Simulation summary

crystal & symmetry & system & functional & remark & result \\
\hline
fcc Ag Σ17[001](410) symmetric tilt GB & - & - & PBEsol + Landauer transport & the same calculation in r2SCAN missed its lab check & Sharvin-corrected specific resistance 0.135 fΩ m²; mean electron reflectivity 10.5 %; area-normalised Landauer conductance, G/A 0.7792 ×10¹⁵ S/m² \\
excess hydrogen atom in a-TiN & - & in one cell, at the most stable site, with nearby atoms Ti 1.85, Ti 1.90, Ti 1.91 Å away, without zero-point energy & r2SCAN & not checked against measurements; a learned potential made the glass & absorption energy per atom at the most stable site relative to H2 gas -0.69 eV \\
Mn at the Σ11 (113)[1-10] symmetric tilt grain boundary of fcc Rh & - & one solute atom per 0.84 nm² & RPBE & the same calculation in r2SCAN missed its lab check & ΔE_seg for the most stable segregation site, bulk Rh substitutional reference (negative = attractive) -0.06 eV \\
polar o-Hf0.5Zr0.5O2 with 6.25% of the cations replaced by La and 1.56% of the O sites left vacant as compensation & - & clamped to the polar phase's (111) plane at -2% biaxial strain, in its own lowest orientation, one quasi-random Hf15Zr15La2O63 cell & HSE06 on r2SCAN+rVV10 geometries & not checked against measurements & shift of the highest occupied level from its position in the polar Pca2_1 film, using anion alignment 0.00 eV; conduction band edge relative to that of the polar Pca21 film, with levels aligned at the anions 0.00 eV \\
180° domain wall on (010) in polar orthorhombic (Pca21) ZrO2 & - & with the tetragonal pattern reversed and the polar layers shifted by half a cell, strained across the polar axis by 0% along a and +3% along b & r2SCAN+rVV10 & not checked against measurements & ΔP across the wall (O staying in its cation tetrahedron) 97.5 μC/cm2; expansion normal to the domain wall 5 pm \\
2H-WS2 & P63/mmc & C on S's site next to interstitial H, 2H polytype, at the measured lattice, charge -1, atom: S with 3 W at 2.40 Å and 1 C at 2.77 Å, 2.8 Å from the defect & PBEsol ΔSCF on r2SCAN geometries & such values missed their lab check, which had only other elements & S 2p XPS chemical shift relative to the defect-free host -0.54 eV \\
amorphous InGaZnO4 (cooled at 270 K/ps) & - & In atom (bonded to 4 O; to 5 O without the defect; 3.67 Å from the defect) at an O vacancy (charge +2; the missing O was bonded to 1 In and 2 Ga; nearest metals Ga at 1.6 Å, Ga at 2.1 Å, In at 2.3 Å, In at 3.3 Å and Zn at 3.6 Å) & HSE06 on r2SCAN geometries & such values missed their lab check, which had only other elements; a learned potential made the glass; includes a lasting rearrangement of the glass & ¹¹⁵In quadrupole coupling C_Q (eQV_zz/h) 251 MHz \\
O vacancy capturing one H in amorphous Ga-Zn-O (Ga:Zn = 5:1) & - & - & HISS & a learned potential made the glass; not checked against measurements & standard deviation across sites of the minimum activation energy for a single hop of H from a metal to a hydroxyl, in the +1 charge state 0.29 eV; σ of the lowest single-hop Em over sites (H transfer from metal to metal, charge +1) 0.58 eV \\
zinc-blende Ge0.5Si0.5 & - & Be_Si, ordered model, charge -2, no free-carrier scattering, 1e20 defects/cm³ & PBEsol (partly with r2SCAN force constants) + T-matrix and Boltzmann transport & the same calculation in r2SCAN missed its lab check on dopants that give free carriers; the change in the bonds probably reaches beyond the atoms calculated; the real, disordered material conducts heat much less well & phonon thermal conductivity at 200 K 122 W/(m K); phonon thermal conductivity at 400 K 63.2 W/(m K); phonon thermal conductivity at 600 K 42.0 W/(m K) \\
amorphous Al2O3 with 7.2 OH per nm² & - & reaction O-H* + Ru(EtCp)2 → O-Ru(EtCp)* + EtCpH (Ru(EtCp)2 = bis(ethylcyclopentadienyl)ruthenium) at a full inhibitor layer of aniline (bound by aniline + OH* → C6H6N* + H2O; 4.5 per nm²), less one molecule per cell,, 1.11 nm² cell & optB88-vdW//r2SCAN+rVV10 & not checked against measurements; a surface atom is drawn up, over an unknown barrier; from a constrained structure, not a true saddle; one patch of a glass that a learned potential made; the slab has a lower form & ETS − E(separated reactants) 3.47 eV; TS energy on the inhibited surface relative to that on the uninhibited surface, each at its best site 2.93 eV \\
gas-phase dissociation ZrCl2(NMe2)⁺ → ZrCl(NMe2) + Cl⁺ & - & - & ωB97M-V//ωB97X-D3(BJ) & not checked against measurements; a ground state's spin is unsure & dissociation energy at 0 K 11.65 eV \\
amorphous InGaZnO_x (In/Ga/Zn molar ratio 1/1/4) & - & O atom (of a hydroxyl; neighbours Zn at 2.04 Å (which has 5 O), Zn at 2.05 Å (4 O), In at 2.14 Å (5 O); H at 0.991 Å; 0.99 Å from the defect) at interstitial H (charge +1; as a hydroxyl; nearest metals In at 2.5 Å, Zn at 2.5 Å, Zn at 2.5 Å, Zn at 2.7 Å and In at 2.8 Å) & LAK with a full core hole on r2SCAN geometries & such values missed their lab check; a learned potential made the glass; includes a lasting rearrangement of the glass & E_onset(with defect) − E_onset(without defect) for the same atom's O K-edge absorption 2.00 eV; O K-edge XANES centroid shift (same atom, with defect minus without) 1.02 eV \\
abstraction reaction SiH2Cl2 + SiCl3 → SiH2Cl + SiCl4 in the gas phase & - & - & ωB97M-V//ωB97X-D3(BJ) & this method missed its lab check on activation energies & activation enthalpy ΔH‡ at 298 K for the doublet pathway from isolated reactants 74.5 kJ mol⁻¹ \\
amorphous SiO2 surface bearing 4.1 OH groups per nm² & - & reaction O-H* + SiH3(nBu) → O-SiH2(nBu)* + H2 (SiH3(nBu) = butylsilane), 1.45 nm² cell, gas at 10 Pa & transition-state theory on optB88-vdW//r2SCAN+rVV10 & r2SCAN+rVV10 missed its lab check on sticking probabilities; one patch of a glass that a learned potential made; the slab has a lower form & log10 of the site-normalised net rate (s⁻¹) at 150 °C, parallel reactions not considered -8.1; log10 of the site-normalised net rate (s⁻¹) at 250 °C, parallel reactions not considered -7.0; log10 of the site-normalised net rate (s⁻¹) at 350 °C, parallel reactions not considered -6.1; log10 of the site-normalised net rate (s⁻¹) at 450 °C, parallel reactions not considered -5.5 \\
gas-phase reaction SiHMe3 + H2O → SiHMe2(OH) + CH4 & - & - & transition-state theory on ωB97M-V//PBE0-D3(BJ) & not checked against measurements; the barrier from the reactants' complex may be much higher & lg(k′/s⁻¹) at 200 °C and 100 Pa coreactant partial pressure, pseudo-first-order -18.3; lg(k′/s⁻¹) at 300 °C and 100 Pa coreactant partial pressure, pseudo-first-order -14.6; lg(k′/s⁻¹) at 400 °C and 100 Pa coreactant partial pressure, pseudo-first-order -12.0 \\
SF6 adsorbed on bare Mo(110) & - & coverage 0.89 per nm², reacted: split into S (on Mo) and 6 × F (on Mo), 6 S-F bonds opened & rev-vdW-DF2 & the same calculation in r2SCAN+rVV10 missed its lab check; other products may be lower & adsorption energy of the reacted state relative to the gas-phase molecule (negative if exothermic) -15.24 eV \\